Simulation summary

V3BO6 (Pnma) by r2SCAN+U → B0 199 GPa
Au2SbS2 (C2/m) by r2SCAN+rVV10 → B0 33 GPa
W31In (Fm-3m) by r²SCAN → B0 310 GPa
MgV3O6 (C2/m) by r²SCAN → B0 189 GPa
Na6Ge2Se7 (C2/c) by r2SCAN+rVV10 → B0 24 GPa
GaCrO3 (R-3) by r2SCAN+U → B0 234 GPa
LiGd2S3 (C2/c) by r2SCAN+rVV10 → B0 73 GPa
Ho6HfTa5N12 (P-62m) by r²SCAN → B0 262 GPa
GeS2F12 (Pnnm) by r2SCAN+rVV10 → B0 17 GPa
Zr2Rh (I4/mmm) by r²SCAN → B0 141 GPa
La2MgO2Se2 (P-4m2) by r²SCAN → B0 69 GPa
Ti4MoC4 (I4/m) by r²SCAN → B0 230 GPa
CoAuSn2 (P-3m1) by GGA-PBEsol → B0 121 GPa
Sb2TeSe2 (R3m) by r2SCAN+D4 → B0 31 GPa
In16Ge15OsTe48 (P31m) by r2SCAN+rVV10 → B0 27 GPa
LaNbGe3 (P6_3/mmc) by r2SCAN+rVV10 → B0 112 GPa
TiTa3N6 (P21/m) by r²SCAN → B0 277 GPa
BaPbOTe (C2/m) by r2SCAN+rVV10 → B0 21 GPa
LuIrBr (P-3m1) by r2SCAN+rVV10 → B0 50 GPa
Ca5ZnO6 (C2/m) by r2SCAN+rVV10 → B0 127 GPa
InGa2N3 (P6_3mc) by r²SCAN → B0 170 GPa
Rb2PdSe2 (Immm) by r2SCAN+rVV10 → B0 33 GPa
GdPtAl2 (Cmcm) by r²SCAN → B0 98 GPa
ZrTa2B6 (P6/mmm) by r²SCAN → B0 291 GPa
Ni2HfGa (Fm-3m) by r²SCAN → B0 179 GPa
Zr2Cu (I4/mmm) by r²SCAN → B0 114 GPa
Y2CuS (Cmcm) by r2SCAN+rVV10 → B0 87 GPa
TbAg8Al4 (I4/mmm) by r²SCAN → B0 101 GPa
BaLaBi2S6 (P2_1/c) by r2SCAN+rVV10 → B0 54 GPa
Er2AsCl2 (P-3m1) by r2SCAN+rVV10 → B0 36 GPa
Ag2Al2SeS3 (C2) by r2SCAN+rVV10 → B0 70 GPa
Mg2CdZn2S5 (Cm) by r²SCAN → B0 66 GPa